Q: What does r²SCAN give for a threefold-coordinated Si atom with one dangling bond and three Si neighbours, near the interface between Al2O3 and Si(001) (0.9 Å into the Si from interface 1, the upper (001) face of Si against Al2O3, total charge 0, reaction: Si-H + NH3 → Si-NH2 + H2) (remark: one path at one site in one model; an end point may not be fully relaxed; the path dips below its start; not checked against measurements)?
A: The energy of the initial state relative to the neutral passivated site alone and NH3 in the gas is 0.73 eV.

Q: What does r²SCAN give for a C dangling bond (backed by three Si) near the interface of SiO2 on the polar faces of 4H-SiC (0.8 Å into the 4H-SiC from interface 2, the C face, (000-1), of 4H-SiC against SiO2, total charge 0, reaction: C-H + NH3 → C-NH2 + H2) (remark: one path at one site in one model; not checked against measurements)?
A: The energy of the initial state relative to the neutral passivated site alone and NH3 in the gas is 0.16 eV, the energy of the transition state relative to the neutral passivated site alone and NH3 in the gas is 4.97 eV and the energy of the final state relative to the neutral passivated site alone and NH3 in the gas is 1.87 eV.